First-principles data

crystal  system  theory  remark  result
a 4-atom Fe cluster on Co(0001)  lowest heaped or upright form  RPBE  -  shortest Fe-Fe distance in the cluster 2.32 angstrom; minimum distance to surface Co atoms 2.41 angstrom; q_B(cluster) 0.57 e; net Hirshfeld spin moment of the cluster 12.0 μ_B; adhesion energy from a single-point free-cluster reference at the supported geometry (positive if bound) 6.59 eV
a 3-atom Fe cluster on bare CoSi2(111), ending in a Si-Co-Si trilayer  lowest flat-lying form  r2SCAN+rVV10  the flat form isn't level  shortest Fe-Fe distance in the cluster 2.46 angstrom; minimum distance to surface Co atoms 2.26 angstrom; q_B(cluster) 0.69 e; net Hirshfeld spin moment of the cluster 8.2 μ_B; adhesion energy from a single-point free-cluster reference at the supported geometry (positive if bound) 11.45 eV
a 6-atom Fe cluster on β-Si3N4(10-10) with 4.5 NH2 and 4.5 NH per nm²  lowest heaped or upright form  r2SCAN+rVV10  -  shortest Fe-Fe distance in the cluster 2.28 angstrom; minimum distance to surface N atoms 2.14 angstrom; q_B(cluster) 0.10 e; net Hirshfeld spin moment of the cluster 19.6 μ_B; adhesion energy from a single-point free-cluster reference at the supported geometry (positive if bound) 3.22 eV
a 4-atom Fe cluster on bare WC(0001), ending in W  lowest flat-lying form  r2SCAN+rVV10  -  shortest Fe-Fe distance in the cluster 2.64 angstrom; minimum distance to surface W atoms 2.46 angstrom; q_B(cluster) -0.30 e; net Hirshfeld spin moment of the cluster 11.9 μ_B; adhesion energy from a single-point free-cluster reference at the supported geometry (positive if bound) 12.64 eV